DFT results

interstitial-type O defect near the interface of an orthorhombic Hf0.5Zr0.5O2(100) layer on non-crystalline SiO2, 0.8 Å into the amorphous SiO2 from interface 2, bonded to 1 O + 1 Si at charge +2, bonded to 1 Hf + 2 Si at charge -2 by HISS (remark: one site in one model; includes a wider rearrangement of the stack; its rebonding leaves an atom further out short of a bond; the same calculation in HSE06 missed its lab check) -> ε(+2/+1) − E_VBM (orthorhombic Hf0.5Zr0.5O2) 1.90 eV